Computed values

When Ru(acac)2(CO)$_{2}$* → Ru(acac)(CO)$_{2}$* + acac* on Ru(0001)/CO (5.7 CO per nm²) (1.59 nm² cell, acac: acetylacetonate) is calculated with harmonic transition-state theory on optB88-vdW//rev-vdW-DF2 (remark: the same calculation in rev-vdW-DF2 missed its lab check on clean surfaces' barriers; a lower path may have been missed; any barrier to entering the layer is left out; DFT didn't follow the whole path; may be too fast, as any rise to the separated fragments isn't counted), the log10 of the probability of reaction per impinging gas molecule at 300 °C, provided the layer does not block it is 0.0.
When an O atom (bonded to 1 In and 2 Ga; 2.63 Å from the defect) (the higher in shift of 2 such) at an O vacancy holding two H (charge 0; as two H on metals; the missing O was bonded to 3 Ga; nearest metals Ga at 1.9 Å, Ga at 2.3 Å, Ga at 2.4 Å, Ga at 2.9 Å and Ga at 3.0 Å) in a-In-Ga-O (cation ratio In:Ga = 1:2) is calculated with r2SCAN (remark: not checked against measurements; a learned potential made the glass; with the core hole its sign may differ), the initial-state contribution to the O 1s binding energy shift from the average over O atoms in the defect-free film is -0.08 eV and the initial-state oxygen 1s core-electron binding energy minus that of the same atom without the defect is -0.16 eV.